Within transition-state theory with Eckart tunneling on ωB97M-V//ωB97X-D3(BJ), the gas-phase silylation TaI5 + SiHCl3 → Ta(SiCl3)I4 + HI (remark: not checked against measurements) is found to have a log10 of the reaction efficiency k/k_coll at 100 °C in the high-pressure limit of -22.5, a log10 of the reaction efficiency k/k_coll at 200 °C in the high-pressure limit of -19.2, a log10 of the reaction efficiency k/k_coll at 300 °C in the high-pressure limit of -17.0 and a log10 of the reaction efficiency k/k_coll at 400 °C in the high-pressure limit of -15.4.
Within PBEsol on r²SCAN geometries, substitutional zinc on an tantalum site in a-Ru₅₀Ta₅₀ (site average) (remark: not checked against measurements; a learned potential made the glass; only 2 sites gave a value; sites were chosen for an easy hop of the host's atom) is found to have a binding energy to a neighboring Ta vacancy (positive = attractive) of 0.01 eV and an Em into a neighbouring V_Ta of 0.14 eV.